Calculated properties

Q: What does PBEsol (partly with r2SCAN force constants) + T-matrix and Boltzmann transport give for Ga on Al's site in α-Al2O3 (space group R-3c) (neutral, averaged over directions) (remark: the same calculation in r2SCAN missed its lab check)?
A: The defect concentration n<sub>d</sub> that lowers κ<sub>L</sub> by 10% at 300 K is 6.1e+19 cm⁻³.

Task: estimate the r2SCAN + T-matrix and Boltzmann transport result for V_O in wurtzite BeO (charge +2, no free-carrier scattering, averaged over directions) (remark: this method missed its lab check on dopants that give free carriers; the defect's scattering is probably a little low; a lower structure may have been missed; this charge state may not be the stable one).
Answer: defect concentration n<sub>d</sub> that lowers κ<sub>L</sub> by 10% at 300 K 6.3e+18 cm⁻³ and defect concentration n<sub>d</sub> that lowers κ<sub>L</sub> by 50% at 300 K 7.5e+19 cm⁻³

Q: What does r2SCAN + T-matrix and Boltzmann transport give for a substitutional Na impurity at the C site in 4H-SiC (4H polytype, hexagonal (h) C site, charge +3, Na relaxed off the site, like an interstitial beside a vacancy, no free-carrier scattering, averaged over directions) (remark: this method missed its lab check on dopants that give free carriers; the defect's scattering is probably a little low)?
A: The defect concentration n<sub>d</sub> that lowers κ<sub>L</sub> by 10% at 300 K is 1.6e+18 cm⁻³ and the defect concentration n<sub>d</sub> that lowers κ<sub>L</sub> by 50% at 300 K is 3.3e+19 cm⁻³.

Task: estimate the r2SCAN + T-matrix and Boltzmann transport result for a substitutional P impurity at the As site in zincblende GaAs (neutral) (remark: this method missed its lab check).
Answer: defect concentration n<sub>d</sub> that lowers κ<sub>L</sub> by 10% at 300 K 7.7e+19 cm⁻³

Task: estimate the HSE06 (partly with r2SCAN force constants) + T-matrix and Boltzmann transport result for a substitutional As impurity at the B site in BN (space group F-43m) (charge +2, no free-carrier scattering) (remark: the same calculation in r2SCAN missed its lab check on dopants that give free carriers; the defect's scattering is probably a little low; from a small supercell, whose images affect the defect strongly).
Answer: defect concentration n<sub>d</sub> that lowers κ<sub>L</sub> by 10% at 300 K 2.6e+18 cm⁻³ and defect concentration n<sub>d</sub> that lowers κ<sub>L</sub> by 50% at 300 K 5.6e+19 cm⁻³

Task: estimate the PBEsol (partly with r2SCAN force constants) + T-matrix and Boltzmann transport result for the H interstitial in α-Ge (charge +1, no free-carrier scattering) (remark: the same calculation in r2SCAN missed its lab check on dopants that give free carriers; the host's gap nearly or wholly closes in this functional; rough, as an atom is too loosely held to be harmonic).
Answer: defect concentration n<sub>d</sub> that lowers κ<sub>L</sub> by 10% at 300 K 5.2e+19 cm⁻³

Task: estimate the PBEsol (partly with r2SCAN force constants) + T-matrix and Boltzmann transport result for Na on In's site in ZnInGaO4 (space group R3m) (ordered model, charge -2, no free-carrier scattering, averaged over directions) (remark: the same calculation in r2SCAN missed its lab check on dopants that give free carriers; the defect's scattering is probably a little low; the change in the bonds probably reaches beyond the atoms calculated; the real, disordered material conducts heat much less well).
Answer: defect concentration n<sub>d</sub> that lowers κ<sub>L</sub> by 10% at 300 K 6.1e+19 cm⁻³ and defect concentration n<sub>d</sub> that lowers κ<sub>L</sub> by 50% at 300 K 9.4e+20 cm⁻³

Task: estimate the r2SCAN + T-matrix and Boltzmann transport result for the Na interstitial in diamond cubic Si (space group Fd-3m) (charge +1, no free-carrier scattering) (remark: this method missed its lab check on dopants that give free carriers).
Answer: defect concentration n<sub>d</sub> that lowers κ<sub>L</sub> by 10% at 300 K 1.7e+19 cm⁻³ and defect concentration n<sub>d</sub> that lowers κ<sub>L</sub> by 50% at 300 K 3.2e+20 cm⁻³

Task: estimate the r2SCAN + T-matrix and Boltzmann transport result for Ge on In's site in zinc-blende InP (space group F-43m) (charge +1, no free-carrier scattering) (remark: this method missed its lab check on dopants that give free carriers; the defect's scattering is probably a little low).
Answer: defect concentration n<sub>d</sub> that lowers κ<sub>L</sub> by 10% at 300 K 1e+19 cm⁻³ and defect concentration n<sub>d</sub> that lowers κ<sub>L</sub> by 50% at 300 K 1.5e+20 cm⁻³

Task: estimate the r2SCAN + T-matrix and Boltzmann transport result for a substitutional Mo impurity at the Ga site in wurtzite GaN (space group P6<sub>3</sub>mc) (charge +1, 2 unpaired electrons, no free-carrier scattering, averaged over directions) (remark: this method missed its lab check on dopants that give free carriers; the defect's scattering is probably a little low; leaves out scattering by the defect's spin or reorientation).
Answer: defect concentration n<sub>d</sub> that lowers κ<sub>L</sub> by 10% at 300 K 1.1e+19 cm⁻³ and defect concentration n<sub>d</sub> that lowers κ<sub>L</sub> by 50% at 300 K 1.7e+20 cm⁻³

Q: What does r2SCAN + T-matrix and Boltzmann transport give for In on Al's site in zinc-blende AlAs (space group F-43m) (neutral) (remark: this method missed its lab check)?
A: The defect concentration n<sub>d</sub> that lowers κ<sub>L</sub> by 10% at 300 K is 2.8e+18 cm⁻³ and the defect concentration n<sub>d</sub> that lowers κ<sub>L</sub> by 50% at 300 K is 5.2e+19 cm⁻³.

Task: estimate the r2SCAN + T-matrix and Boltzmann transport result for substitutional F in C (space group Fd-3m) (charge -1, 2 unpaired electrons, no free-carrier scattering) (remark: this method missed its lab check on dopants that give free carriers; leaves out scattering by the defect's spin or reorientation).
Answer: defect concentration n<sub>d</sub> that lowers κ<sub>L</sub> by 10% at 300 K 1.7e+18 cm⁻³ and defect concentration n<sub>d</sub> that lowers κ<sub>L</sub> by 50% at 300 K 2.2e+19 cm⁻³

Q: What does PBEsol (partly with r2SCAN force constants) + T-matrix and Boltzmann transport give for a substitutional W impurity at the Ga site in β-Ga<sub>2</sub>O<sub>3</sub> (space group C2/m) (octahedral Ga site, charge +3, no free-carrier scattering, averaged over directions) (remark: the same calculation in r2SCAN missed its lab check on dopants that give free carriers; the defect's scattering is probably a little low; the change in the bonds probably reaches beyond the atoms calculated)?
A: The defect concentration n<sub>d</sub> that lowers κ<sub>L</sub> by 10% at 300 K is 1e+19 cm⁻³ and the defect concentration n<sub>d</sub> that lowers κ<sub>L</sub> by 50% at 300 K is 1.7e+20 cm⁻³.

Q: What does HSE06 (partly with r2SCAN force constants) + T-matrix and Boltzmann transport give for a substitutional Ca impurity at the Sn site in rutile SnO<sub>2</sub> (space group P4<sub>2</sub>/mnm) (charge -2, no free-carrier scattering, averaged over directions) (remark: the same calculation in r2SCAN missed its lab check on dopants that give free carriers; the defect's scattering is probably a little low)?
A: The defect concentration n<sub>d</sub> that lowers κ<sub>L</sub> by 10% at 300 K is 4.1e+19 cm⁻³ and the defect concentration n<sub>d</sub> that lowers κ<sub>L</sub> by 50% at 300 K is 6.3e+20 cm⁻³.

Q: What does r2SCAN + T-matrix and Boltzmann transport give for Ni on Si's site in zinc-blende GeSi (space group F-43m) (ordered model, neutral) (remark: this method missed its lab check; rough, as its electronic state depends on the k-points; the real, disordered material conducts heat much less well)?
A: The defect concentration n<sub>d</sub> that lowers κ<sub>L</sub> by 10% at 300 K is 4.1e+17 cm⁻³ and the defect concentration n<sub>d</sub> that lowers κ<sub>L</sub> by 50% at 300 K is 1e+19 cm⁻³.

Q: What does r2SCAN + T-matrix and Boltzmann transport give for P on O's site in bixbyite In2O3 (space group Ia-3) (charge +1, P relaxed off the site, no free-carrier scattering) (remark: this method missed its lab check on dopants that give free carriers; the defect's scattering is probably a little low)?
A: The defect concentration n<sub>d</sub> that lowers κ<sub>L</sub> by 10% at 300 K is 2.8e+19 cm⁻³ and the defect concentration n<sub>d</sub> that lowers κ<sub>L</sub> by 50% at 300 K is 5.2e+20 cm⁻³.